First-principles data

strontium copper germanide SrCuGe (I4<sub>1</sub>md) | PET-OMat-S (machine-learned potential) | average volume per atom 23.5 Å³ per atom
Fr<sub>3</sub>TeSe (P-6), neutral Te<sub>Se</sub>, 30-atom cell, from the pure elements | r²SCAN | energy of formation 0.23 eV
Mg4Si4SeO11 (P1), middle pair | MS-B86bl (remark: doubtful: it includes the strain energy of another functional's geometry) | pair interaction energy (negative = attractive) -3.963 eV
LiTaIrAl intermetallic (F-43m), neutral V<sub>Ir</sub>, 32-atom cell | GGA-PBEsol (remark: doubtful: the moment doesn't fit the electron count, so bands are partly filled on this k-mesh) | total magnetization of the cell 0.761 μ_B | largest local magnetic moment (spin contribution) 0.078 μ_B
CaCu5-type YFe<sub>5</sub> (P6/mmm) | PBEsol+DMFT | maximum dynamically screened moment of a d shell in the paramagnetic state 1.752 μ_B | largest equal-time local magnetic moment of any d shell 2.337 μ_B
PtPdNi<sub>2</sub>Si<sub>3</sub>Ge (Pm) | LAK (remark: doubtful: it includes the strain energy of another functional's geometry) | ΔE<sub>f</sub> -0.34 eV/atom
HfTiSe2Te2 (P3m1), Sb substituting for Te (site 1 of 4), 1 in 12 | vdW-DF-cx | density of states N(E) averaged over approximately E<sub>F</sub> ± 0.4 eV 0.414 states/eV per atom
GeC (P3m1), B<sub>Ge</sub> (site 5 of 5), 1 in 15 | LAK | calculated maximum gap around the Fermi energy 2.497 eV | calculated energy gap between occupied and unoccupied states 0.000 eV
In2Te5 (P1), Mn substituting for In (site 2 of 2), 1 in 8 | HSE06+D3(BJ) | calculated maximum gap around the Fermi energy 0.725 eV | calculated energy gap between occupied and unoccupied states 0.121 eV | total magnetization of the cell 4 μ_B | largest local magnetic moment (spin contribution) 4.496 μ_B
strontium molybdenum nitride SrMoN<sub>3</sub> (P1), Ge<sub>N</sub> (site 4 of 6), 1 in 18 | HSE (remark: doubtful: it includes the strain energy of another functional's geometry) | substitution energy E<sub>sub</sub> 4.61 eV
Pt<sub>4</sub>PdZn<sub>5</sub> intermetallic (P4/mmm) | MS0 | calculated band gap 0.00 eV
rubidium zirconium bromide Rb<sub>2</sub>ZrBr<sub>6</sub> (Fm-3m), (111) surface, 18.4 Å film | TASK | E<sub>vac</sub> − E<sub>VBM</sub> 6.84 eV
SrNiAl<sub>2</sub> intermetallic (R3m) | vdW-DF-cx | density of states N(E) averaged over approximately E<sub>F</sub> ± 0.2 eV 0.651 states/eV per atom | Fermi-surface average of v<sub>F</sub> 4.107 10⁵ m/s
platinum germanide Pt<sub>8</sub>Ge (I4/mmm) | GGA-PBEsol | average volume per atom 15.0 Å³ per atom
calcium magnesium tungsten nitride Ca<sub>2</sub>MgWN<sub>4</sub> (Pmn2<sub>1</sub>) | HSE | average volume per atom 15.4 Å³ per atom
blue gold (AuIn<sub>2</sub>), Rh<sub>In</sub>, 1 in 16 | HSE (remark: doubtful: it includes the strain energy of another functional's geometry) | substitution energy E<sub>sub</sub> 1.18 eV
Ag6GaSn (P4/mmm), Pd substituting for Ag (next to 8 Ag and 4 Ga), 1 in 24 | MACE-MPA-0 (machine-learned potential) | substitution energy E<sub>sub</sub> -0.64 eV
Pt2Sn3 (R-3c), (11-20) surface, 10.2 Å film | r2SCAN+SOC | density of states N(E) averaged over approximately E<sub>F</sub> ± 0.2 eV 0.472 states/eV per atom
copper vanadium oxide CuVO<sub>3</sub> (Im-3) | r²SCAN | ΔE<sub>f</sub> -1.87 eV/atom
Sr2RuRhGe2 (P-4m2), neutral Ru vacancy, 24-atom cell | GGA-PBEsol | density of states N(E) averaged over approximately E<sub>F</sub> ± 0.4 eV 0.587 states/eV per atom
Li2TiO3 (C2/c) | r²SCAN | average volume per atom 8.6 Å³ per atom
Zr<sub>2</sub>VCo<sub>3</sub> intermetallic (P6<sub>3</sub>/mmc), (10-10) surface, 8.7 Å film | HSE | calculated band gap 0.00 eV
cesium indium bromide CsInBr<sub>3</sub> (R-3), Al<sub>In</sub> (site 1 of 2), 1 in 6 | GGA-PBEsol | calculated maximum gap around the Fermi energy 0.837 eV | calculated energy gap between occupied and unoccupied states 0.837 eV
LaPdSn intermetallic (P-62m), (10-10) surface, 13.1 Å film | r2SCAN+SOC | surface energy σ 1.12 J m-2
nickel germanide Ni<sub>3</sub>Ge (I4/mmm), (100) surface, 3.6 Å film | rev-vdW-DF2 (remark: doubtful: it includes the strain energy of another functional's geometry) | surface energy σ 2.06 J m-2
Nb<sub>2</sub>Ir<sub>2</sub>In intermetallic (P4/mbm), Ge<sub>In</sub>, 1 in 6 | optB88-vdW | density of states N(E) averaged over approximately E<sub>F</sub> ± 0.4 eV 0.527 states/eV per atom
strontium magnesium sulfide Sr<sub>2</sub>MgS<sub>3</sub> (P-3m1), neutral Cu<sub>i</sub>, 24-atom cell, from the pure elements | GGA-PBEsol | energy of formation 2.70 eV
NbCo intermetallic (Pnma) | r²SCAN | a-axis lattice constant 5.651 Å | length of lattice vector b 3.980 Å | lattice constant c 5.024 Å | density 8.925 g/cm^3 | average nearest-neighbor distance 2.516 Å | average distance from Co to its 11 nearest neighbors 2.651 Å
tin oxide SnO<sub>2</sub> (Fd-3m), (001) surface, 8.9 Å film | r²SCAN | calculated min. direct gap 1.609 eV [lab value: bulk SnO2 (rutile, P42/mnm): band gap = 3.5 eV]
TiCoPtAl intermetallic (I-4m2) | HSE (remark: doubtful: the average over energy may be far from the value at the Fermi level itself, and can even change the other way) | density of states N(E) averaged over approximately E<sub>F</sub> ± 0.4 eV 0.125 states/eV per atom
MgAl<sub>2</sub>GeN<sub>4</sub> (Amm2) | r²SCAN | median of the optical transition energies 8.502 eV
Rb4ThSe4 (P-1) | r²SCAN | calculated band gap 1.96 eV